First-principles data

* OH-terminated a-Ta₂O₅ (4.7 groups/nm²) following O–H* + Ru(tmm)(CO)₃(g) → O–Ru(CO)₃(tmm·H)*, reaction Ru(CO)3(tmm·H)* + H2 → Ru(CO)2(tmm·H)(H2)* + CO, 1.27 nm² of surface per supercell: rev-vdW-DF2//r2SCAN+rVV10 (remark: not checked against measurements; a lower path may exist; one patch of a glass that a learned potential made; the slab has a lower form) activation barrier (from the adsorbed state) 1.32 eV, transition-state energy (relative to the separated reactants) 1.06 eV
* chlorine-terminated Si(001)-2×1 surface, reaction SiH4(g) + Cl* → SiH3* + HCl(g) (exchange with a surface group; the two bonds swap partners) at a surface Si atom, slab model with a 2.36 nm² lateral cell: rev-vdW-DF2//r2SCAN+rVV10 (remark: not checked against measurements; other bonds change too) activation barrier (from the adsorbed state) 1.78 eV, transition-state energy (relative to the separated reactants) 1.67 eV, reverse barrier (from the adsorbed products) 0.96 eV
* chlorine-terminated Si(001)-2×1 surface, reaction SiCl2(g) + Cl* → SiCl3* (insertion in a surface bond) at a surface Ge atom next to Ge, slab model with a 2.36 nm² lateral cell: ωB97M-V//r2SCAN+rVV10 with a CCSD(T) cluster correction (remark: not checked against measurements) activation barrier (from the adsorbed state) 0.39 eV, transition-state energy (relative to the separated reactants) 0.08 eV, reverse barrier 2.12 eV, overall barrier (largest rise from any state to a later one) 0.39 eV
* hydroxylated monoclinic HfO2(001), with 7.6 bridging OH per nm², reaction O-H* + HfCl4 → O-HfCl3* + HCl (first ligand exchange), 1.06 nm² cell: r2SCAN+rVV10 (remark: this method missed its lab check on barriers; a higher saddle may lie on the way; a lower path may exist; the saddle covers only a later part of the step) activation barrier (from the adsorbed state) 1.41 eV, transition-state energy (relative to the separated reactants) -1.44 eV, reverse barrier (from the adsorbed products) 0.63 eV
* otherwise clean InP(001)-2×4 with mixed dimers, reaction AsH2C(CH3)3(g) + CH3* → AsHC(CH3)3* + CH4(g) (exchange with a surface group; the molecule's H atom bonds to the surface group's C atom, and the rest of the molecule stays on the surface) at a surface In atom, a neighbouring P bears H, 2.77 nm² cell: r2SCAN+rVV10 (remark: not checked against measurements; a higher saddle may lie on the way; the barrier may be largely the molecule's release from another site) activation barrier (from the adsorbed state) 1.73 eV, transition-state energy (relative to the separated reactants) 0.84 eV, reverse barrier (from the adsorbed products) 2.25 eV, overall barrier (largest rise from any state to a later one, desorption included) 1.73 eV
* H-covered (0001) surface of the 4H polytype of SiC, with bilayer steps, reaction SiH3(g) + H* → SiH4(g) (abstraction by a radical) at a surface C atom at a step's edge, slab model with a 2.62 nm² lateral cell: rev-vdW-DF2//r2SCAN+rVV10 (remark: r2SCAN+rVV10 missed its lab check on barriers; a barrierless path may exist) activation barrier (from the adsorbed state) 0.60 eV, transition-state energy (relative to the separated reactants) 0.36 eV, reverse barrier (from the adsorbed products) 0.16 eV, overall barrier (largest rise from any state to a later one, desorption included) 0.66 eV
* bare (111) face of copper, reaction RuCp2 → C10H9Ru* + H* (by C-H scission; RuCp2 = bis(cyclopentadienyl)ruthenium), 0.88 nm² of surface per supercell: RPBE//r2SCAN+rVV10 (remark: r2SCAN+rVV10 missed its lab check on barriers) activation barrier (from the adsorbed state) 1.40 eV, transition-state energy (relative to the separated reactants) 1.85 eV
* β-Si₃N₄(0001) (F: 6.0 nm⁻², NH: 6.0 nm⁻²), etch step (*N)2(*NH)SiF + CH3F(g) → (*N)2SiF2 + *NH(CH3) (CH3F breaking the Si-N back bond (to *NH)), simulation box with 1.50 nm² in-plane area: HSE06-D3(BJ)//r2SCAN+rVV10 with a ωB97M-V cluster correction (remark: r2SCAN+rVV10 missed its lab check on barriers; a lower path may exist) activation barrier (from the adsorbed state) 3.97 eV, transition-state energy (relative to the separated reactants) 3.65 eV, reverse barrier (from an intermediate) 2.51 eV, overall barrier (largest rise from any state to a later one) 3.97 eV
* bare TiN(100), reaction benzaldehyde → C7H5O* + H* (by C-H scission, on the surface's metal atoms), 1.16 nm² cell: rev-vdW-DF2//r2SCAN+rVV10 (remark: r2SCAN+rVV10 missed its lab check on barriers) activation barrier (from the adsorbed state) 1.88 eV, transition-state energy (relative to the separated reactants) 0.00 eV
* amorphous SiO2 with 4.1 OH per nm², etch step (*O)2SiF2 + H2O(g) + H2O(g) → (*O)SiF2(OH) + *OH + H2O(g) (H2O breaking the Si-O back bond, with a second H2O as the proton's relay; once the site has reacted with 1 HF), at the Si that starts bonded to F at 1.57, F at 1.58, O at 1.60 and O at 1.61 Å, whose 1.61 Å bond breaks, 1.45 nm² cell: rev-vdW-DF2//r2SCAN+rVV10 (remark: r2SCAN+rVV10 missed its lab check on barriers; one patch of a glass that a learned potential made; one site of one small amorphous model; the surface is metastable, as it has a lower form) activation barrier (from the adsorbed state) 0.88 eV, transition-state energy (relative to the separated reactants) -0.51 eV, overall barrier (largest rise from any state to a later one, desorption included) 0.88 eV
* fluorinated hexagonal wurtzite (P6_3mc) ZnO(10-10) with 11.9 F/nm², ligand transfer F* + SiCl3(CH3) → Cl* + SiFCl2(CH3), which hands Cl to a top Zn atom (originally bonded to 4 F and 1 O), periodic surface cell, 1.34 nm² in area: HSE06-D3(BJ)//r2SCAN+rVV10 (remark: r2SCAN+rVV10 missed its lab check on barriers; the surface is metastable, as it has a lower form) activation barrier (from the adsorbed state) 0.61 eV, transition-state energy (relative to the separated reactants) 0.00 eV, reverse barrier (from the adsorbed products) 0.99 eV, overall barrier (largest rise from any state to a later one, desorption included) 0.61 eV
* hydroxylated monoclinic ZrO2(-111), with 4.5 bridging OH per nm², carrying the product of O-H* + Ru(tmm)(CO)3 → O-Ru(CO)3(tmm·H)*, reaction Ru(CO)3(tmm·H)* + H2 → RuH(CO)3* + tmm·H2, 1.33 nm² cell: rev-vdW-DF2//r2SCAN+rVV10 (remark: not checked against measurements) activation barrier (from the adsorbed state) 1.24 eV, transition-state energy (relative to the separated reactants) 1.11 eV, reaction energy (from the separated reactants to the adsorbed products) -0.48 eV, reaction energy (from the separated reactants to the separated products) 0.54 eV, reaction energy (from the separated reactants to the separated products, with the surface annealed) -0.63 eV, desorption energy of the gaseous product 1.01 eV
* hydroxylated β-Ga₂O₃(010) surface (5.8 terminal OH nm⁻², 5.8 bridging OH nm⁻²), reaction O-H* + ZnCl2 → O-ZnCl* + HCl (first ligand exchange), slab model with a 1.37 nm² lateral cell: ωB97M-V//r2SCAN+rVV10 (remark: r2SCAN+rVV10 missed its lab check on barriers; a higher saddle may lie on the way; a lower path may exist; the saddle covers only a later part of the step) activation barrier (from the start of the path) 1.20 eV, transition-state energy (relative to the separated reactants) -0.60 eV, reverse barrier (from the adsorbed products) 0.67 eV
* glassy Nb₂O₅, reaction Nb-O + H2O → Nb-OH + H-O of one molecule with one Nb-O bond, for the bond with the lowest-energy transition state found: rev-vdW-DF2 on r2SCAN+rVV10 geometries (remark: barely checked against measurements; a learned potential made the glass; probably about 0.2 eV too low, to judge by coupled cluster on molecules; the search is unsure in glasses with a metal; the molecule may have easier ways to react; the attacked bond doesn't fully break) activation barrier (from the molecule's lowest state beside the bond) 0.67 eV
* (110) face of molybdenum with a half monolayer of atomic oxygen adsorbed in threefold hollow positions (2×1 periodicity), reaction Hf(NMe2)4 → C8H23HfN4* + H* (by C-H scission, with the H going to the surface's O; Hf(NMe2)4 = tetrakis(dimethylamido)hafnium), 1.12 nm² of surface per supercell: r2SCAN+rVV10 (remark: this method missed its lab check on barriers; crowded by its periodic images; other bonds change too; the adsorbed molecule has a nearly broken bond) activation barrier (from the adsorbed state) 1.38 eV
* bare (110) face of tungsten, reaction Si(nBu)(OH)3 → C4H11O3Si* + H* (by C-H scission; Si(nBu)(OH)3 = butyltrihydroxysilane), 1.13 nm² of surface per supercell: optB88-vdW//r2SCAN+rVV10 (remark: r2SCAN+rVV10 missed its lab check on barriers; crowded by its periodic images; the adsorbed molecule has a nearly broken bond) activation barrier (from the adsorbed state) 0.86 eV
* bare (0001) face of ruthenium, reaction C6H15O3Si* + H2O → Si(nPr)(OMe)3 + OH* at a full inhibitor layer of trimethoxy(propyl)silane (bound by Si(nPr)(OMe)3 → SiC6H15O3* + ½ H2; 1.9 per nm²), 1.57 nm² of surface per supercell: rev-vdW-DF2//r2SCAN+rVV10 (remark: r2SCAN+rVV10 missed its lab check on layers' densities and losses) activation barrier (from the adsorbed state) 0.96 eV, transition-state energy (relative to the separated reactants) 0.69 eV, reaction energy (from the separated reactants to the adsorbed products) -0.51 eV, reaction energy (from the separated reactants to the separated products) 0.42 eV, desorption energy of the gaseous product 0.93 eV
* NH₂- and H-covered AlN(10-10), each outermost Al bearing one NH₂ and each outermost N one H, reaction N-H* + SiH3(NiPr2) → N-SiH3* + HNiPr2 (first ligand exchange), slab model with a 0.93 nm² lateral cell: RPBE//r2SCAN+rVV10 (remark: r2SCAN+rVV10 missed its lab check on barriers; a higher saddle may lie on the way) activation barrier (from the adsorbed state) 1.29 eV, transition-state energy (relative to the separated reactants) 1.68 eV, reverse barrier (from the adsorbed products) 1.33 eV, overall barrier (largest rise from any state to a later one, desorption included) 1.90 eV
* fluorinated anatase TiO2(101), with 5.2 terminal F and 5.2 bridging F per nm², etch step *TiF2 + HF(g) → *TiF2-F + H (on 1 F) (HF splitting its H-F bond), simulation box with 1.16 nm² in-plane area: RPBE//r2SCAN+rVV10 (remark: not checked against measurements) activation barrier (from the adsorbed state) 1.02 eV, transition-state energy (relative to the separated reactants) 1.02 eV